First-principles data

Task: estimate the LDA (VWN) result for BaLa₂Ir (space group R3̄m) (+1% biaxial strain in the (0001) plane) (remark: doubtful).
Answer: mean Fermi velocity 2.878 10⁵ m/s